Simulation summary

revTPSS predicts that monoclinic Bi4S3Se2Te in Cm, no. 8 has an average electron effective mass of 0.18 m0.

PBE+D3(BJ) gives SnPtS2Se2 in Pm (remark: doubtful: the gap is so narrow that the bands may be inverted) an average electron effective mass of 0.65 m0.

revPBE predicts that orthorhombic Al3As2P in Cmc21, no. 36 (remark: doubtful) has an average electron effective mass of 0.33 m0.

PBE+D3(BJ) predicts that monoclinic MoS3SeW in Pm, no. 6 (remark: doubtful) has an average electron effective mass of 0.57 m0.

r2SCAN+D3(BJ) gives orthorhombic ordered Cd0.25Zn0.75O in Amm2, no. 38 an average electron effective mass of 0.16 m0.

r2SCAN+D4 predicts that a two-dimensional structure of β-GaSe in P63/mmc, no. 194 (1 layer) has an average electron effective mass of 0.17 m0.

PBE+D3(BJ) gives a two-dimensional structure of monoclinic ordered SnS1.75Se0.25 in Cm, no. 8 (2 layers) (remark: doubtful) an average electron effective mass of 0.39 m0.

DFT-PBE gives orthorhombic Ca2Ir2OS5 in Amm2, no. 38 (remark: doubtful: the gap is so narrow that the bands may be inverted) an average electron effective mass of 0.60 m0.

DFT-PBEsol gives monoclinic CdO7Si2Sn in C2, no. 5 an average electron effective mass of 0.36 m0.

PBE+D3(BJ) gives rhombohedral SbI3 in R-3 an average electron effective mass of 0.49 m0.

optB88-vdW predicts that LaIn2ScO6 in R3 has an average electron effective mass of 0.34 m0.

PBE+D3(BJ) predicts that a two-dimensional structure of rhombohedral BiSbTe3 in R3m, no. 160 (3 layers) has an average electron effective mass of 0.09 m0.

PBE+D3(BJ) gives ZrSnN2Cl2 in C2/m an average electron effective mass of 0.67 m0.

DFT-PBEsol predicts that rhombohedral Bi2KLiO6 in R32, no. 155 (remark: doubtful: the gap is so narrow that the bands may be inverted) has an average electron effective mass of 1.04 m0.

DFT (r2SCAN) gives triclinic CdGeO7SiSn in P1, no. 1 an average electron effective mass of 0.32 m0.

DFT (r2SCAN) predicts that monoclinic Pb3S3Se2Sn2 in C2/m, no. 12 (remark: doubtful: the gap is so narrow that the bands may be inverted) has an average electron effective mass of 0.11 m0.

r2SCAN+D3(BJ) predicts that rhombohedral ordered InTe0.5Se0.5 in R3m, no. 160 has an average electron effective mass of 0.10 m0.

DFT-PBEsol predicts that triclinic AlC2Ga7O8 in P1, no. 1 has an average electron effective mass of 0.29 m0.

DFT (r2SCAN) gives KAgBr2 in P-3m1 an average electron effective mass of 0.32 m0.

DFT-PBEsol predicts that rhombohedral AlGa2InO6 in R3, no. 146 has an average electron effective mass of 0.25 m0.

PBEsol+D3(BJ) predicts that monoclinic Bi2S3Sb2Se3 in Pm, no. 6 (remark: doubtful: the gap is so narrow that the bands may be inverted) has an average electron effective mass of 0.35 m0.

DFT (r2SCAN) predicts that cubic Pd3PtSb4Sc4 in P-43m, no. 215 (remark: doubtful: the gap is so narrow that the bands may be inverted) has an average electron effective mass of 0.61 m0.

DFT (LDA) gives a two-dimensional structure of monoclinic Bi3SbTe6 in Cm, no. 8 (1 layer) an average electron effective mass of 0.09 m0.

WC gives orthorhombic Ge2O8SnZr in C222, no. 21 an average electron effective mass of 0.38 m0.

DFT-PBE gives monoclinic Al4GeO8 in C2/m, no. 12 an average electron effective mass of 0.41 m0.

PBE+D3(BJ) gives a two-dimensional structure of monoclinic ordered Cd0.5Mg0.5Cl2 in C2/m, no. 12 (3 layers) an average electron effective mass of 0.42 m0.

DFT-PBEsol gives orthorhombic ordered AuBr0.75Cl0.25 in Imm2, no. 44 an average electron effective mass of 0.17 m0.

GLLB-SC gives monoclinic MgPb4Se6Sn in P2/m, no. 10 (remark: doubtful) an average electron effective mass of 0.16 m0.

optB88-vdW gives a sheet of Sn2Pt2S7Se in Cm (2 layers) an average electron effective mass of 0.79 m0.

DFT (LDA) gives monoclinic S3Th in P21/m, no. 11 (remark: doubtful) an average electron effective mass of 0.68 m0.

PBE+D4 predicts that monoclinic ordered In0.75Al0.25P in Cm, no. 8 has an average electron effective mass of 0.09 m0.

DFT-PBEsol gives monoclinic Ga2InO6Sc in Cm, no. 8 an average electron effective mass of 0.29 m0.